WMoSi4 (Cmmm) by DFT (LDA) (remark: doubtful) => D(E) averaged from about 0.2 eV below to about 0.2 eV above E_F 0.090 states/eV per atom
cubic YSn3, (111) slab, 13.4 Å thick layer by DFT-r2SCAN (remark: doubtful) => D(E) averaged from about 0.2 eV below to about 0.2 eV above E_F 0.487 states/eV per atom
Ti2SeS (Imm2), (100) surface, 8.2 Å film by rev-vdW-DF2 => D(E) averaged from about 0.2 eV below to about 0.2 eV above E_F 0.794 states/eV per atom
MoRuAl4 (Cmmm), (100) slab, 9.1 Å thick layer by DFT-PBE => D(E) averaged from about 0.2 eV below to about 0.2 eV above E_F 0.876 states/eV per atom
LaAu, thin (110)-oriented layer, roughly 10 Å in thickness, outermost La sites occupied by Sc by DFT-PBE => D(E) averaged from about 0.2 eV below to about 0.2 eV above E_F 0.943 states/eV per atom
VNbO4 (I-4m2) by RPBE => D(E) averaged from about 0.2 eV below to about 0.2 eV above E_F 0.546 states/eV per atom, spin polarization around the Fermi energy 89.82 %, maximum local spin moment 1.689 μ_B
CoNiGeSi (P2_1/m), (010) slab, 6.5 Å thick layer by DFT-PBEsol => D(E) averaged from about 0.2 eV below to about 0.2 eV above E_F 0.725 states/eV per atom
face-centered cubic thorium by DFT-r2SCAN => D(E) averaged from about 0.2 eV below to about 0.2 eV above E_F 1.238 states/eV per atom, Fermi velocity averaged over the Fermi surface 6.680 10⁵ m/s
CoPdGe2 (Pmn21), (100) surface, 5.1 Å film by DFT-PBEsol => D(E) averaged from about 0.2 eV below to about 0.2 eV above E_F 0.699 states/eV per atom
Ti3CN2 (Immm), (001) surface, 18.0 Å film by DFT-PBE => D(E) averaged from about 0.2 eV below to about 0.2 eV above E_F 0.363 states/eV per atom
MoAl5 (P6322), (10-10) surface, 4.2 Å film by DFT-PBEsol => D(E) averaged from about 0.2 eV below to about 0.2 eV above E_F 0.694 states/eV per atom
LaPt2GeSi (P4/nmm) by PW91 => D(E) averaged from about 0.2 eV below to about 0.2 eV above E_F 0.534 states/eV per atom
ZrTiSi2 (Pmn21), (010) surface, 20.1 Å film by DFT-PBEsol => D(E) averaged from about 0.2 eV below to about 0.2 eV above E_F 0.479 states/eV per atom
HfMo2Si6 (C222), (001) surface, 6.5 Å film by DFT-r2SCAN => D(E) averaged from about 0.2 eV below to about 0.2 eV above E_F 0.489 states/eV per atom
LaScSb (I4/mmm), (100) slab, 4.5 Å thick layer by DFT-PBEsol => D(E) averaged from about 0.2 eV below to about 0.2 eV above E_F 1.842 states/eV per atom
TiNbCN (P4/mmm), (110) surface, 6.5 Å film by DFT-r2SCAN => D(E) averaged from about 0.2 eV below to about 0.2 eV above E_F 0.374 states/eV per atom
TiNi2Al (Fm-3m), (110) surface, 6.3 Å film by DFT-r2SCAN => D(E) averaged from about 0.2 eV below to about 0.2 eV above E_F 0.558 states/eV per atom
hcp potassium (P6_3/mmc), (0001) slab, 15.6 Å thick layer by AM05 => D(E) averaged from about 0.2 eV below to about 0.2 eV above E_F 0.829 states/eV per atom
RuCo5Ni (Cm) by DFT-PBE => D(E) averaged from about 0.2 eV below to about 0.2 eV above E_F 1.419 states/eV per atom, spin polarization around the Fermi energy -41.47 %, maximum local spin moment 1.800 μ_B
Zr2Ti3N5 (C2/m) by DFT-PBE => D(E) averaged from about 0.2 eV below to about 0.2 eV above E_F 0.407 states/eV per atom
Ti2InC (P63/mmc) by DFT-PBE => D(E) averaged from about 0.2 eV below to about 0.2 eV above E_F 0.317 states/eV per atom
zinc blende gallium bismuthide, (110) slab, 11.2 Å thick layer by vdW-DF-cx (remark: doubtful) => D(E) averaged from about 0.2 eV below to about 0.2 eV above E_F 0.049 states/eV per atom
NbAl (Cmmm), (010) slab, 12.9 Å thick layer by DFT-PBEsol => D(E) averaged from about 0.2 eV below to about 0.2 eV above E_F 0.551 states/eV per atom
LaPt2Si2 (P4/nmm), (110) slab, 4.3 Å thick layer by DFT-r2SCAN => D(E) averaged from about 0.2 eV below to about 0.2 eV above E_F 0.639 states/eV per atom
L10 TiGa, (110) slab, 15.7 Å thick layer by DFT-PBEsol => D(E) averaged from about 0.2 eV below to about 0.2 eV above E_F 0.869 states/eV per atom
WMo6 (C2/m), (110) slab, 12.9 Å thick layer by DFT-PBEsol => D(E) averaged from about 0.2 eV below to about 0.2 eV above E_F 0.777 states/eV per atom
TiTaCN (R3m), (11-20) slab, 7.7 Å thick layer by DFT-PBEsol => D(E) averaged from about 0.2 eV below to about 0.2 eV above E_F 0.436 states/eV per atom
PdPb2 (I4/mcm), (101) slab, 8.9 Å thick layer by DFT-r2SCAN => D(E) averaged from about 0.2 eV below to about 0.2 eV above E_F 0.521 states/eV per atom
NbB2, (11-20) film, about 9 Å thick, with Ta for the outermost Nb by DFT-PBE => D(E) averaged from about 0.2 eV below to about 0.2 eV above E_F 0.283 states/eV per atom
W3Mo2 (C2/m), (100) slab, 19.5 Å thick layer by DFT-PBE => D(E) averaged from about 0.2 eV below to about 0.2 eV above E_F 0.687 states/eV per atom
SnCdSeTe (R3m) by DFT-PBEsol (remark: doubtful) => D(E) averaged from about 0.2 eV below to about 0.2 eV above E_F 0.155 states/eV per atom
Co, (111) film, about 14 Å thick, with Ni for the outermost Co by LDA (VWN) => D(E) averaged from about 0.2 eV below to about 0.2 eV above E_F 1.287 states/eV per atom, spin polarization around the Fermi energy -74.09 %, maximum local spin moment 1.715 μ_B